Computed values

LC-ωPBE run on SiO2 on Si0.75Ge0.25(110) strained to Si, Si dangling bond (backed by three Si, a centre of the Pb family) near the interface, 0.9 Å into the Si0.75Ge0.25 from interface 1, total charge 0, reaction: Si• + H2 → Si-H + H (remark: one path at one site in one model; the released atom ends up bonded, not free; the reactants have a lower arrangement; the same calculation in HSE06 missed its lab check) finished: energy of the initial state relative to the neutral dangling bond alone and H2 in the gas = 0.32 eV
LC-ωPBE run on threefold-coordinated Si atom bonded to two Ge and one Si close to the interface between a HfO2/SiO2 bilayer and Si0.75Ge0.25(001) epitaxially strained to Si, 0.6 Å into the Si0.75Ge0.25 from interface 4, the lower (001) face of Si0.75Ge0.25 against SiO2, total charge 0, reaction: Si• + H2 → Si-H + H (remark: one path at one site in one model; the released atom ends up bonded, not free; an end point may not be fully relaxed; the same calculation in HSE06 missed its lab check) finished: energy of the initial state relative to the neutral dangling bond alone and H2 in the gas = 0.30 eV, reaction energy from separated reactants to separated products = 1.06 eV
HSE06 run on N(Si)2 dangling-bond defect near the interfaces of Si3N4 with the polar faces of GaN, 2.4 Å into the amorphous Si3N4 from interface 2, the N face, (000-1), of GaN against Si3N4, total charge 0, reaction: N• + H2 → N-H + H (remark: one path at one site in one model; the released atom ends up bonded, not free; not checked against measurements) finished: energy of the initial state relative to the neutral dangling bond alone and H2 in the gas = 0.41 eV, energy of the transition state relative to the neutral dangling bond alone and H2 in the gas = 1.35 eV, reaction energy from separated reactants to separated products = 0.33 eV
r2SCAN run on C dangling bond (backed by three Si, a C adatom on the hollow site) near the interface of SiO2 on the polar faces of 4H-SiC (model 4), 0.5 Å into the amorphous SiO2 from interface 1, the Si face, (0001), of 4H-SiC against SiO2, total charge 0, reaction: C• + H2 → C-H + H (remark: one path at one site in one model; the released atom ends up bonded, not free; the same calculation in HSE06 missed its lab check) finished: energy of the initial state relative to the neutral dangling bond alone and H2 in the gas = 0.04 eV, energy of the transition state relative to the neutral dangling bond alone and H2 in the gas = 0.48 eV, energy of the final state relative to the neutral dangling bond alone and H2 in the gas = -2.19 eV, reaction energy from separated reactants to separated products = 0.08 eV
HSE06 run on interface between Si4O5N2 and Si(001), Si dangling bond (backed by three Si, a centre of the Pb family) near the interface, 0.9 Å into the Si from interface 1, total charge 0, reaction: Si• + H2 → Si-H + H (remark: one path at one site in one model; the released atom ends up bonded, not free; the reactants have a lower arrangement; this method missed its lab check) finished: energy of the initial state relative to the neutral dangling bond alone and H2 in the gas = 0.74 eV
RPBE run on N(Ga)2(Al) dangling-bond defect near the interfaces of Si3N4 with the polar faces of Al0.25Ga0.75N, 0.9 Å into the Al0.25Ga0.75N from interface 2, the N face, (000-1), of Al0.25Ga0.75N against Si3N4, total charge 0, reaction: N• + H2 → N-H + H (remark: one path at one site in one model; the released atom ends up bonded, not free; not checked against measurements) finished: energy of the initial state relative to the neutral dangling bond alone and H2 in the gas = 0.48 eV, energy of the transition state relative to the neutral dangling bond alone and H2 in the gas = 0.71 eV, energy of the final state relative to the neutral dangling bond alone and H2 in the gas = -0.13 eV, reaction energy from separated reactants to separated products = 0.00 eV
HSE06 run on Ge dangling bond back-bonded to three Ge atoms near the SiO2/Ge(001) interface, 1.1 Å into the Ge from interface 2, total charge 0, reaction: Ge• + H2 → Ge-H + H (remark: one path at one site in one model; not checked against measurements) finished: energy of the initial state relative to the neutral dangling bond alone and H2 in the gas = -0.03 eV, energy of the transition state relative to the neutral dangling bond alone and H2 in the gas = 1.47 eV, energy of the final state relative to the neutral dangling bond alone and H2 in the gas = 1.43 eV, reaction energy from separated reactants to separated products = 1.44 eV
LC-ωPBE run on three-coordinated Ge defect (2 × Ge, 1 × O neighbors) near the interface of Ge(001) with Al2O3, 0.3 Å into the Ge from interface 2, the lower (001) face of Ge against Al2O3, total charge 0, reaction: Ge• + H2 → Ge-H + H (remark: one path at one site in one model; the released atom ends up bonded, not free; an end point may not be fully relaxed; the path dips below its start; not checked against measurements) finished: energy of the initial state relative to the neutral dangling bond alone and H2 in the gas = 0.24 eV